1. Ga5P4Sb(100) surface (space group I-4), 17.6 Å thick film: HSE06 ionization potential (IP) 5.05 eV